* a-InGaZnO (In:Ga:Zn = 3:1:1), In atom (neighbours O at 2.11, 2.15, 2.29, 2.34 and 2.60 Å; H at 1.94 Å; nearest metal Ga at 3.38 Å; 1.94 Å from the defect) at an O vacancy holding two H (charge 0; as two H on metals; the missing O was bonded to 4 In; nearest metals In at 2.1 Å, In at 2.2 Å, In at 2.4 Å, In at 2.6 Å and In at 3.8 Å): LAK ΔSCF on r2SCAN geometries (remark: not checked against measurements; a learned potential made the glass; the structure isn't a minimum in HSE06) EB(In 3d) − ⟨EB(In 3d, defect-free film)⟩ 0.53 eV
* amorphous In-Ga oxide (In:Ga = 1:1), In atom (with a share of the trapped electrons; neighbours O at 2.10, 2.13, 2.15 and 2.18 Å; nearest metal In at 2.93 Å; 1.54 Å from the defect) at an O vacancy with one H 3.7 Å away (charge -1; as H on metal; the missing O was bonded to 1 In and 2 Ga; the metals nearest to the vacant site are In at 1.5 Å, In at 2.0 Å, In at 2.4 Å, In at 3.3 Å and Ga at 3.3 Å): r2SCAN ΔSCF (remark: not checked against measurements; a learned potential made the glass; it may ionize in a larger cell; metals trap two of the electrons, and in HSE06 such forms are almost never as stable as charge +1; without the cell's charged background, about 0.2 eV higher per unit of positive charge) EB(In 3d) − ⟨EB(In 3d, defect-free film)⟩ -0.43 eV
* amorphous InGaO_x (In/Ga = 3/1), In atom (with a share of the trapped electrons; neighbours O at 2.16, 2.18, 2.25, 2.44 and 2.52 Å; nearest metal In at 3.24 Å; 2.05 Å from the defect) at an O vacancy (charge 0; the missing O was bonded to 4 In; nearest metals In at 1.8 Å, In at 2.0 Å, In at 2.4 Å, In at 2.6 Å and In at 3.3 Å): HSE06 ΔSCF on r2SCAN geometries (remark: not checked against measurements; a learned potential made the glass; it may ionize in a larger cell) EB(In 3d) − ⟨EB(In 3d, defect-free film)⟩ -0.13 eV
* indium monophosphide, N dopant on a P site paired with an In vacancy, charge -3, atom: In with 1 N at 2.12 Å and 3 P at 2.61 to 2.62 Å, 2.1 Å from the defect: r2SCAN ΔSCF (remark: such values missed their lab check, which had only other elements; one k-point can split like atoms by about 0.3 eV) ΔEB(In 3d) relative to the perfect crystal -0.87 eV, initial-state term of ΔEB(In 3d) (defective minus perfect crystal) -0.97 eV, final-state contribution to the In 3d core-level shift relative to the perfect crystal 0.10 eV